First-principles data

At the r²SCAN level, the (101) facet of Co4Ga in I4/m (Co termination above Co) shows an electron work function of 4.45 eV.

At the r²SCAN level, the (100) facet of NiPtSi2 in P21/m (Si termination above 2 Pt) shows an electron work function of 5.01 eV.

At the r²SCAN level, the (110) facet of cobalt distannide in I4/mcm (2 Sn termination above Sn) shows an electron work function of 4.42 eV.

At the r²SCAN level, the (011) surface of Ta4Mn3Fe in Pmmm (ending in TaMn over TaFe) shows an electron work function of 3.86 eV.

According to r²SCAN, the (100) surface of Ba2InGa3Al4 in P-4m2 (ending in BaInGaAl2 over BaGa2Al2) has an electron work function of 3.57 eV.

According to r²SCAN, the (0001) surface of LaCuSn in P63/mmc (ending in half a plane of La over CuSn) has an electron work function of 1.79 eV.

At the r2SCAN+rVV10 level, the (102) facet of BiTeSe3 in P21/m (Te termination above BiSe) shows an electron work function of 4.85 eV.

According to r²SCAN, the (101) facet of Ca2Mn3CuGe4 in P-4m2 (2 Ca termination above MnCu) has an electron work function of 2.27 eV.

According to r²SCAN, the (001) surface of CaPd2As2 in I4/mmm (ending in As over 2 Pd) has an electron work function of 4.81 eV.

According to r²SCAN, the (11-20) surface of rhombohedral Ni3Se2 in R32 (ending in half a plane of Ni over 2 Ni) has an electron work function of 4.60 eV.

According to r²SCAN, the (10-11) facet of 6H-barium ruthenate in P63/mmc (Ru termination above BaO) has an electron work function of 3.12 eV.

According to r²SCAN, the (111) facet of CsCl-type HfRh (Rh termination above Hf) has an electron work function of 4.27 eV.

At the r²SCAN level, the (10-11) surface of CaNi2Si in P63/mmc (ending in Ni over Ni and Ca) shows an electron work function of 3.74 eV.

At the r²SCAN level, the (010) facet of Sc3Ge7 in Cmmm (half a layer of Ge termination above Sc) shows an electron work function of 4.77 eV.

At the r²SCAN level, the (001) facet of La2CuSbS6 in P21/c (half a layer of S termination above La2S2) shows an electron work function of 4.16 eV.

According to r²SCAN, the (0001) facet of ScRh3Ga2 in P-3m1 (half a layer of Rh termination above Ga) has an electron work function of 4.84 eV.

According to r²SCAN, the (010) facet of Y6PtS5 in C2/m (Y2S2 termination above Y2PtS) has an electron work function of 2.61 eV.

At the r²SCAN level, the (103) facet of Ba2TaO4 in I4/mmm (O termination above O and Ba) shows an electron work function of 3.11 eV.

At the r²SCAN level, the (100) surface of ScPtGe in Pnma (ending in half a plane of Sc over PtGe) shows an electron work function of 2.82 eV.

At the r²SCAN level, the (100) facet of V2FeGe in Ama2 (V termination above VFeGe) shows an electron work function of 3.38 eV.

According to r²SCAN, the (0001) facet of Zr2InC MAX phase (In termination above Zr) has an electron work function of 4.25 eV.

At the r²SCAN level, the (100) facet of L21 Fe2TiSn (TiSn termination above 2 Fe) shows an electron work function of 3.96 eV.

At the r²SCAN level, the (001) facet of Zr5Ge4 in P41212 (half a layer of Zr termination above Zr and Ge) shows an electron work function of 3.60 eV.

At the r²SCAN level, the (0001) facet of Mn4GaAlC2 in P-6m2 (Ga termination above Mn) shows an electron work function of 4.50 eV.